Simulation summary

compound & case & method & remark & result \\
\hline
amorphous phase of InGaZnO$_{4}$ (3 K/ps quench) & Ga atom (bonded to 4 O; 3.87 Å from the defect) at an O vacancy (charge 0; the missing O was bonded to 2 In, 1 Ga and 1 Zn; nearest metals Zn at 1.5 Å, In at 1.9 Å, Ga at 2.1 Å, In at 3.0 Å and Ga at 3.6 Å) & LAK on r²SCAN geometries & such values missed their lab check; a learned potential made the glass; includes a lasting rearrangement of the glass & quadrupole coupling C_Q of ⁷¹Ga 31.2 MHz \\
amorphous SiO$_{2}$ surface with an OH density of 4.1 nm⁻² & reaction [C2H3O2]* + Mo(C6H6)2 → [C2H3O2]Mo(C6H6)* + C6H6 at a full inhibitor layer of acetic acid (bound by AcOH + OH* → C2H3O2* + H2O; 3.4 per nm²), A = 1.45 nm² per cell & r²SCAN+rVV10 & not checked against measurements; a structure isn't fully relaxed; one patch of a glass that a learned potential made; the slab has a lower form & reaction energy (from the separated reactants to the separated products) 1.34 eV \\